Simulation summary

With CCSD(T) with measured sublimation enthalpies and rev-vdW-DF2's formation energy of the solid, we obtain for the reaction 2 NiCp2(g) + 3 SiH2Cl2(g) → Ni2Si(s) + 4 CpH(g) + 2 SiCl2(g) + 2 HCl(g) a reaction enthalpy at 298 K of 2.51 eV. With r2SCAN+rVV10, we obtain for Pca2_1 Hf$_{0.5}$Zr$_{0.5}$O$_2$:(Y,Ti) with 12.5% Y and 6.25% Ti on the cation sublattice and 3.12% charge-compensating V_O on the O sublattice (zero external stress, one Hf$_{13}$Zr$_{13}$Y$_4$Ti$_2$O$_{62}$ SQS supercell, one domain, index 1 for the long axis and 3 for the polar axis, pointing along P relative to fluorite) (remark: not checked against measurements) a piezoelectric constant e33 of -0.68 C/m², a piezoelectric constant e31 of -0.61 C/m², a piezoelectric constant e32 of -0.69 C/m², a piezoelectric constant e15 of -0.02 C/m² and a piezoelectric constant e24 of 0.74 C/m². Calculations on a freestanding (100)-oriented tetragonal ZrO$_2$ (P42/nmc) thin film with a thickness of 8 cation layers (indexing cell 3.6 Å × 3.6 Å × 5.2 Å, O-to-NH substitution density of 1 per 37 Å² per side) with r2SCAN+rVV10 (remark: not checked against measurements) yield an energy of the crystal that it was cut from relative to the bulk monoclinic (P21/c) phase of 60.9 meV per cation. Calculations on the silylation channel of the gas-phase Ga(C$_2$H$_5$)$_3$ + Si$_2$H$_6$ reaction leading to Ga(C$_2$H$_5$)$_2$(SiH$_3$) + SiH$_3$CH$_2$CH$_3$ with transition-state theory with Eckart tunneling on ωB97M-V//ωB97X-D3(BJ) (remark: not checked against measurements) yield a log10 of the reaction probability per collision (100 °C, high-pressure limit) of -24.4, a log10 of the reaction probability per collision (200 °C, high-pressure limit) of -20.5, a log10 of the reaction probability per collision (300 °C, high-pressure limit) of -17.9 and a log10 of the reaction probability per collision (400 °C, high-pressure limit) of -16.1. With optB88-vdW//r2SCAN+rVV10, we obtain for an inhibitor layer of butylamine (bound by BuNH2 → C4H11N*) on amorphous Si$_3$N$_4$ with surface densities of 4.3 NH$_2$ and 4.3 NH per nm² (surface cell area 1.16 nm²) (remark: r2SCAN+rVV10 missed its lab check on layers' densities and losses; one patch of a glass that a learned potential made; sensitive to the site; the slab has a lower form) a reaction energy per added molecule (from 0 to 0.9 per nm²) of -1.09 eV. Calculations on amorphous InGaZnO4 of low density (4.75 g/cm³) (defect-free, quenched sample 3) with r2SCAN ΔSCF (remark: such values missed their lab check; a learned potential made the glass) yield a change in the mean binding-energy difference O 1s less In 3d (relative to crystalline In2O3) of 0.16 eV, a change in the mean binding-energy difference O 1s less Ga 2p (relative to crystalline β-Ga2O3) of -0.29 eV and a change in the mean binding-energy difference O 1s less Zn 2p (relative to crystalline ZnO) of -0.39 eV. Calculations on the reaction H(g) + H* → H2(g) (abstraction by a radical) at a surface N adatom on H-covered GaN(0001)-(2×2) surface with N adatoms (1.05 nm² supercell) with transition-state theory on RPBE//r2SCAN+rVV10 (remark: r2SCAN+rVV10 missed its lab check on barriers) yield a log10 of the rate of crossing the barrier in s⁻¹ (from the gas at 1 Torr, per free site, 700 °C) of 4.4, a log10 of the rate of crossing the barrier in s⁻¹ (from the gas at 1 Torr, per free site, 900 °C) of 4.7 and a log10 of the rate of crossing the barrier in s⁻¹ (from the gas at 1 Torr, per free site, 1100 °C) of 4.9. Calculations on Br substituting for one Ru atom at a depth of 3.0 Å in Ru(10$\bar{1}$0) with rev-vdW-DF2 yield a height of Br above the clean surface's top atoms of -3.26 Å, a displacement of Br from the lattice site of 0.26 Å, a distance from Br to the nearest Ru of 2.57 Å, a Bader charge of Br of -0.19 e and a largest displacement of a host atom of 0.13 Å.